Computed values

Q: What does GGA-PBE give for orthorhombic O6 Si2 Ti1 in C222?
A: The calculated band gap is 4.16 eV.

Task: estimate the HSE06@PBE result for rhombohedral B1 In1 N2 in R3m.
Answer: calculated band gap 1.80 eV